Compound	Space group	Functional	Result
hexagonal InGaO3	P6_3/mmc, no. 194	a calculation of effective masses (r2SCAN on HSE06's structure, without spin-orbit coupling)	effective hole mass mh* along the direction of smallest mass 1.53 m_0; mh* along the heaviest direction 4.17 m_0; energy separation to the next band at the valence band maximum 0.28 eV; smallest splitting between the lowest and next conduction bands near the conduction band minimum 1.91 eV; minimum energy spacing between the highest and second-highest valence bands near the band edge 0.01 eV; magnitude of the exchange splitting of the conduction band edge 0.00 eV
thortveitite-type Sc2Ge2O7	-	a calculation of effective masses (r2SCAN on HSE06's structure, without spin-orbit coupling)	effective hole mass mh* along the direction of smallest mass 4.48 m_0; mh* along the heaviest direction 10.88 m_0; energy separation to the next band at the valence band maximum 0.28 eV; smallest splitting between the lowest and next conduction bands near the conduction band minimum 0.27 eV; minimum energy spacing between the highest and second-highest valence bands near the band edge 0.08 eV
MgSc2S4	Imma, no. 74	a calculation of effective masses (r2SCAN on HSE06's structure, without spin-orbit coupling)	effective hole mass mh* along the direction of smallest mass 0.61 m_0; mh* along the heaviest direction 1.92 m_0; energy separation to the next band at the valence band maximum 0.08 eV; smallest splitting between the lowest and next conduction bands near the conduction band minimum 0.02 eV; minimum energy spacing between the highest and second-highest valence bands near the band edge 0.02 eV; direction-averaged effective mass of electrons or holes, whichever is heavier (r2SCAN) 0.96 m_0
PbTiO3	R3m, no. 160	a calculation of effective masses (r2SCAN on HSE06's structure, without spin-orbit coupling)	effective hole mass mh* along the direction of smallest mass 0.57 m_0; mh* along the heaviest direction 0.70 m_0; energy separation to the next band at the valence band maximum 1.40 eV; smallest splitting between the lowest and next conduction bands near the conduction band minimum 0.00 eV; minimum energy spacing between the highest and second-highest valence bands near the band edge 1.31 eV
MnBr2	P-3m1, no. 164	r2SCAN+U+rVV10	effective hole mass mh* along the direction of smallest mass 1.60 m_0; energy separation to the next band at the valence band maximum 0.00 eV
MgSn2WO6	R3m, no. 160	a calculation of effective masses (r2SCAN on HSE06's structure, without spin-orbit coupling)	effective hole mass mh* along the direction of smallest mass 0.84 m_0; mh* along the heaviest direction 1.16 m_0; energy separation to the next band at the valence band maximum 0.78 eV; smallest splitting between the lowest and next conduction bands near the conduction band minimum 0.00 eV; minimum energy spacing between the highest and second-highest valence bands near the band edge 0.46 eV
TlHS	P2_1/m, no. 11	a calculation of effective masses (r2SCAN on HSE06's structure, without spin-orbit coupling)	effective hole mass mh* along the direction of smallest mass 0.38 m_0; mh* along the heaviest direction 1.14 m_0; energy separation to the next band at the valence band maximum 0.28 eV; smallest splitting between the lowest and next conduction bands near the conduction band minimum 0.35 eV; minimum energy spacing between the highest and second-highest valence bands near the band edge 0.08 eV
Mg3GaN3	R3m	a calculation of effective masses (r2SCAN on HSE06's structure, without spin-orbit coupling)	effective hole mass mh* along the direction of smallest mass 2.82 m_0; mh* along the heaviest direction 41.8 m_0; energy separation to the next band at the valence band maximum 0.00 eV; smallest splitting between the lowest and next conduction bands near the conduction band minimum 2.67 eV; minimum energy spacing between the highest and second-highest valence bands near the band edge 0.00 eV
Rb2AgPdCl5	I4mm, no. 107	a calculation of effective masses (r2SCAN on HSE06's structure, without spin-orbit coupling)	effective hole mass mh* along the direction of smallest mass 0.63 m_0; mh* along the heaviest direction 2.33 m_0; energy separation to the next band at the valence band maximum 0.89 eV; smallest splitting between the lowest and next conduction bands near the conduction band minimum 3.25 eV; minimum energy spacing between the highest and second-highest valence bands near the band edge 0.79 eV; largest r²SCAN effective mass of either carrier type along any direction 5.44 m_0
LiHfON	P4/mmm, no. 123	a calculation of effective masses (r2SCAN on HSE06's structure, without spin-orbit coupling)	effective hole mass mh* along the direction of smallest mass 0.16 m_0; mh* along the heaviest direction 1.68 m_0; energy separation to the next band at the valence band maximum 0.00 eV; smallest splitting between the lowest and next conduction bands near the conduction band minimum 4.80 eV; minimum energy spacing between the highest and second-highest valence bands near the band edge 0.00 eV; magnitude of the exchange splitting of the conduction band edge 0.00 eV
YGeTe3	R-3	r2SCAN+D4	effective hole mass mh* along the direction of smallest mass 0.56 m_0; mh* along the heaviest direction 1.27 m_0; energy separation to the next band at the valence band maximum 0.00 eV; conduction-band complexity factor 9.6
BaCuSbSe3	P21/m	a calculation of effective masses (r2SCAN on HSE06's structure, without spin-orbit coupling)	effective hole mass mh* along the direction of smallest mass 0.44 m_0; energy separation to the next band at the valence band maximum 0.52 eV; smallest splitting between the lowest and next conduction bands near the conduction band minimum 0.57 eV; minimum energy spacing between the highest and second-highest valence bands near the band edge 0.20 eV; direction-averaged effective mass of electrons or holes, whichever is heavier (r2SCAN) 1.28 m_0